Computed values

PBEsol predicts that Mo6Ti (Fmmm) has a mean atomic volume of 15.3 Å3/atom.